DFT results

We ran DFT-r2SCAN on MnAuSe4 [P2/m] and found that its elastic stiffness C44 is 26.2 GPa, its elastic stiffness C55 is 23.7 GPa, its elastic stiffness C66 is 18.3 GPa, its elastic stiffness C15 is 2.7 GPa, its elastic stiffness C25 is -17.0 GPa and its elastic stiffness C35 is -4.3 GPa.
When Sc2Ti4Al3N3 [C2/c] is calculated with DFT-r2SCAN, the elastic stiffness C44 is 93.1 GPa, the elastic stiffness C55 is 93.7 GPa, the elastic stiffness C66 is 120 GPa, the elastic stiffness C15 is 2.4 GPa, the elastic stiffness C25 is 0.6 GPa and the elastic stiffness C35 is -0.4 GPa.
When TiNb5C4 [C2/m] is calculated with DFT-r2SCAN, the elastic stiffness C11 is 392 GPa, the elastic stiffness C12 is 133 GPa, the elastic stiffness C13 is 176 GPa, the elastic stiffness C22 is 449 GPa, the elastic stiffness C23 is 141 GPa and the elastic stiffness C33 is 373 GPa.
When Ca3InAl [Cmcm] is calculated with DFT-r2SCAN, the elastic stiffness C11 is 64.4 GPa, the elastic stiffness C12 is 25.2 GPa, the elastic stiffness C13 is -0.1 GPa, the elastic stiffness C22 is 37.3 GPa, the elastic stiffness C23 is 25.9 GPa and the elastic stiffness C33 is 65.0 GPa.